First-principles data

| Crystal | Method | Remark | Result |
|---|---|---|---|
| Cl adatom on Ir(100) | transition-state theory on PBEsol with r²SCAN+rVV10's prefactor | the same calculation in r2SCAN+rVV10 missed its lab check on barriers; only a scale, as the barrier is under 3 kT | rate constant k_hop(400 °C) per path, easiest direction 4.7e+11 s⁻¹ |
| a single V adatom on Pd(100) | transition-state theory on r²SCAN+rVV10 with PBEsol's prefactor | this method missed its lab check on barriers; the adatom is metastable, as it's lower once it enters or rearranges the surface; the slab's magnetism may be an artefact | rate constant k_hop(25 °C) per path, easiest direction 4.5e-06 s⁻¹; rate constant k_hop(100 °C) per path, easiest direction 0.020 s⁻¹; rate constant k_hop(250 °C) per path, easiest direction 290 s⁻¹; rate constant k_hop(400 °C) per path, easiest direction 58000 s⁻¹ |
| Ta adatom on V(110) | transition-state theory on r²SCAN+rVV10 with PBEsol's prefactor | this method missed its lab check on barriers; the slab's magnetism may be an artefact | rate constant k_hop(25 °C) per path, easiest direction 2e+08 s⁻¹; rate constant k_hop(100 °C) per path, easiest direction 1.2e+09 s⁻¹; rate constant k_hop(250 °C) per path, easiest direction 8.5e+09 s⁻¹; rate constant k_hop(400 °C) per path, easiest direction 2.6e+10 s⁻¹ |
| lone Pt adatom on Pt(111) strained biaxially by +1.5% | transition-state theory on r²SCAN+rVV10 with PBEsol's prefactor | not checked against measurements; the slab's magnetism may be an artefact | rate constant k_hop(25 °C) per path, easiest direction 170000 s⁻¹; rate constant k_hop(100 °C) per path, easiest direction 4.6e+06 s⁻¹; rate constant k_hop(250 °C) per path, easiest direction 2e+08 s⁻¹; rate constant k_hop(400 °C) per path, easiest direction 1.6e+09 s⁻¹ |
| isolated Ir atom adsorbed on graphene at +1.5% biaxial strain | transition-state theory on PBEsol with r²SCAN+rVV10's prefactor | the same calculation in r2SCAN+rVV10 missed its lab check on barriers | rate constant k_hop(25 °C) per path, easiest direction 1.1e+10 s⁻¹; rate constant k_hop(100 °C) per path, easiest direction 2.9e+10 s⁻¹ |
| a single O adatom on monolayer MoTe2 | transition-state theory on r²SCAN+rVV10 | this method missed its lab check on barriers | rate constant k_hop(25 °C) per path, easiest direction 0.00041 s⁻¹; rate constant k_hop(100 °C) per path, easiest direction 0.64 s⁻¹; rate constant k_hop(250 °C) per path, easiest direction 2900 s⁻¹; rate constant k_hop(400 °C) per path, easiest direction 310000 s⁻¹ |
| one adsorbed Zn atom on the bare (110) surface of RuAl | transition-state theory on r²SCAN+rVV10 with rev-vdW-DF2's prefactor | this method missed its lab check on barriers; the program warned about an electronic state; the slab's magnetism may be an artefact | rate constant k_hop(25 °C) per path, easiest direction 690000 s⁻¹; rate constant k_hop(100 °C) per path, easiest direction 1.7e+07 s⁻¹; rate constant k_hop(250 °C) per path, easiest direction 6.2e+08 s⁻¹; rate constant k_hop(400 °C) per path, easiest direction 4.7e+09 s⁻¹ |
| Pd adatom on Ta(100) | transition-state theory on PBEsol with r²SCAN+rVV10's prefactor | the same calculation in r2SCAN+rVV10 missed its lab check on barriers | rate constant k_hop(25 °C) per path, easiest direction 6.1e-09 s⁻¹; rate constant k_hop(100 °C) per path, easiest direction 8.4e-05 s⁻¹; rate constant k_hop(250 °C) per path, easiest direction 4.4 s⁻¹; rate constant k_hop(400 °C) per path, easiest direction 1800 s⁻¹ |
| a single Ag adatom on Ru(0001) under 3% of biaxial compression | transition-state theory on r²SCAN+rVV10 | not checked against measurements; only a scale, as the barrier is under 3 kT | rate constant k_hop(25 °C) per path, easiest direction 9.7e+10 s⁻¹; rate constant k_hop(100 °C) per path, easiest direction 1.6e+11 s⁻¹; rate constant k_hop(250 °C) per path, easiest direction 2.7e+11 s⁻¹; rate constant k_hop(400 °C) per path, easiest direction 3.7e+11 s⁻¹ |
| Al adatom on Fe(100) | transition-state theory on RPBE | the same calculation in r2SCAN+rVV10 missed its lab check on barriers | rate constant k_hop(25 °C) per path, easiest direction 4.9 s⁻¹; rate constant k_hop(100 °C) per path, easiest direction 1300 s⁻¹; rate constant k_hop(250 °C) per path, easiest direction 750000 s⁻¹; rate constant k_hop(400 °C) per path, easiest direction 2.5e+07 s⁻¹ |
| a single Au adatom on monolayer WS2 | transition-state theory on PBEsol | the same calculation in r2SCAN+rVV10 missed its lab check on barriers; the prefactor is assumed, and may be tenfold off; only a scale, as the barrier is under 3 kT | rate constant k_hop(25 °C) per path, easiest direction 4.6e+12 s⁻¹; rate constant k_hop(100 °C) per path, easiest direction 6.1e+12 s⁻¹; rate constant k_hop(250 °C) per path, easiest direction 9.1e+12 s⁻¹; rate constant k_hop(400 °C) per path, easiest direction 1.2e+13 s⁻¹ |
| In adatom on Hf(0001) | transition-state theory on RPBE with PBEsol's prefactor | the same calculation in r2SCAN+rVV10 missed its lab check on barriers; the slab's magnetism may be an artefact | rate constant k_hop(25 °C) per path, easiest direction 2.8e+10 s⁻¹; rate constant k_hop(100 °C) per path, easiest direction 6.6e+10 s⁻¹ |